{"formula": "Nb-Co-Cu compound Nb₂CoCu", "sg": "I4/mmm", "xc": "PBEsol", "compression modulus [GPa]": 195}
{"formula": "Ni-Pt compound Ni₇Pt₂", "sg": "P-31m", "xc": "MACE-MPA-0 (machine-learned potential)", "compression modulus [GPa]": 214}
{"formula": "La-Pd-Al compound LaPdAl", "sg": "C2/m", "xc": "r²SCAN", "compression modulus [GPa]": 70}
{"formula": "Cu₂TeI₆", "sg": "R-3", "xc": "PET-MAD-S 1.6+D3(BJ) (machine-learned potential)", "compression modulus [GPa]": 16}
{"formula": "Rh-Co-Al compound Rh₂CoAl₄", "sg": "P4/mmm", "xc": "MACE-MPA-0 (machine-learned potential)", "compression modulus [GPa]": 156}
{"formula": "ordered Hf₀.₂₅Zr₀.₇₅P", "sg": "P3m1", "xc": "PET-OMat-S (machine-learned potential)", "compression modulus [GPa]": 137}
{"formula": "Ta3Sn", "sg": "Pm-3n", "xc": "HSE06", "compression modulus [GPa]": 193}
{"formula": "Sn₂CdO₂I₂", "sg": "C2/m", "xc": "rVV10", "compression modulus [GPa]": 30}
{"formula": "face-centered cubic Rn", "xc": "PET-MAD-S 1.6+D3(BJ) (machine-learned potential)", "compression modulus [GPa]": 3}
{"formula": "francium potassium sodium arsenide (FrKNaAs)", "sg": "P-3m1", "xc": "PBEsol", "compression modulus [GPa]": 7}
{"formula": "Pb₃ZnSSe₃", "sg": "Cm", "xc": "r²SCAN", "compression modulus [GPa]": 28}
{"formula": "indium aluminum tungsten selenide (InAlWSe₆)", "sg": "P-31c", "xc": "PET-MAD-S 1.6 (machine-learned potential)", "compression modulus [GPa]": 67}